First-principles data

According to HISS, a vacancy on the In sublattice in monoclinic InGaZnO<sub>4</sub> (indium gallium zinc oxide) [P2/m] (cations ordered, In site, first shell of 6 O with mean distance 2.19 Å, m<sub>tot</sub> = 1 μB at q = 0 and 2 μB at q = -1, metastable (not lowest-energy) state at q = 0) (remark: may be a broken-symmetry spin state; one charge is never the lowest (negative U); such values missed their lab check) has a relaxation energy (charge 0, from the geometry of charge -1) of 1.42 eV, a Huang Rhys factor (charge 0, from the geometry of charge -1) of 47, an effective phonon energy (charge 0, along the 0/-1 configuration coordinate) of 27 meV, a relaxation energy (charge -1, from the geometry of charge 0) of 1.52 eV, a Huang Rhys factor (charge -1, from the geometry of charge 0) of 44 and an effective phonon energy (charge -1, along the 0/-1 configuration coordinate) of 31 meV.

According to PBE0-D3(BJ), gaseous SbCl2(OMe) has a Sb-Cl distance (centre to ligand) of 2.351 Å, a Sb-O distance (centre to ligand) of 1.925 Å, an intrinsic atomic orbital charge on the central Sb of 1.22 e and a Bader charge on the central Sb of 1.72 e.

According to r2SCAN+rVV10, a vacuum-separated HfO<sub>2</sub> (001) slab containing 6 cation layers and constructed from the monoclinic structure (space group P21/c) (1 O replaced by 2 F apiece on each surface per 26 Å² cell) (remark: not checked against measurements; the k-mesh can miss a band edge) has an ionisation energy (mean of both faces) of 7.55 eV, an electron affinity (mean of both faces) of 3.05 eV and a calculated band gap (counting any surface states) of 4.50 eV.

At the r2SCAN on r2SCAN+rVV10 geometries level, In(Hf) substitutional point defect at the 180° domain wall with (010) wall plane in FE orthorhombic Pca2_1 Hf<sub>0.5</sub>Zr<sub>0.5</sub>O<sub>2</sub> (Pbca-type DW (tetragonal-mode reversal, no polar-layer shift), alternating (001) cation planes, charge state -1, defect site (0, 0, 0) of the nonpolar parent, 53 Å² of DW per defect, DW migration with O crossing the cation plane) (remark: not checked against measurements; uncorrected for its images' field, which can attract the wall) shows a barrier for the wall to step through the defect (easier direction) of 0.891 eV, a barrier for the wall to step through the defect (harder direction) of 0.918 eV, a highest overall climb for the wall to pass the defect (easier direction) of 0.892 eV and a highest overall climb for the wall to pass the defect (harder direction) of 0.918 eV.

At the HSE06-D3(BJ)//r2SCAN+rVV10 level, acetic acid adsorbed on methylated amorphous SiO<sub>2</sub> with 2.8 × 10¹⁴ Si-CH<sub>3</sub>/cm² and 1.4 × 10¹⁴ OH/cm² (SiOCH model) (1.45 nm² surface unit cell) (remark: not checked against measurements; a lower, reacted state exists; one patch of a glass that a learned potential made; the slab may have a lower form) shows a molecular adsorption energy (negative if bound) of -0.86 eV.

At the HSE06 on r2SCAN geometries level, a Ga atom (bonded to 4 O; 3.41 Å from the defect) at an O vacancy (charge 0; the missing O was bonded to 1 In and 3 Zn; nearest metals Zn at 1.5 Å, Zn at 1.7 Å, Zn at 1.8 Å, In at 2.3 Å and Zn at 3.3 Å) in a-In–Ga–Zn–O with cation ratio In:Ga:Zn = 1:1:4 (remark: such values missed their lab check; a learned potential made the glass) shows a quadrupole coupling C_Q of ⁷¹Ga of -14.5 MHz.

According to LDA, ZrO<sub>2</sub> (polar orthorhombic Pca2₁) doped with Sc on 6.25% of the cation sublattice and charge-balanced by vacancies on 1.56% of O sites (Zr<sub>30</sub>Sc<sub>2</sub>O<sub>63</sub> SQS supercell, one configuration, matched to the polar phase's (001) plane at +1% biaxial strain, own lowest-energy orientation) (remark: not checked against measurements) has an energy relative to the polar Pca21 film of -4.8 meV per formula unit.

According to LDA on r2SCAN+rVV10 geometries, substitutional Sr on the Al site at the 180° domain wall lying in the (11-20) plane of wurtzite AlN (armchair inversion domain boundary, charge state -1, one defect per 107 Å² of wall area) (remark: not checked against measurements; uncorrected for its images' field, which can attract the wall) has a size of its energy difference between the two domains of 0.000 eV.